Calculated properties

Compound	Symmetry	System	observed	Method	Remark	Result
BiMnO3	C2/c	spins ferromagnetic	BiMnO3 (monoclinic perovskite, C2): ordered moment = 3.2 μB (for Mn, 20 K, neutron powder diffraction)	AM05	-	density of states within about 0.4 eV of the Fermi energy 0.153 states/eV per atom; spin polarisation in the vicinity of the Fermi level 62.83 %; maximum atom-resolved spin moment 3.985 Bohr magnetons
monoclinic C6H6Se4	#4	-	-	EV93	doubtful	orientationally averaged effective hole mass (harmonic average) 2.724 mₑ
monoclinic CoNi5	#12	(001) plane strained biaxially by +1%	-	PET-OMat-S (machine-learned potential)	-	energy relative to the unstrained structure 2.735 meV/atom; avg. in-plane stress (+ = tension) 3.968 GPa
monoclinic ordered In0.8Al0.2Sb	#8	-	-	HSE06	-	calculated bandgap 0.65 eV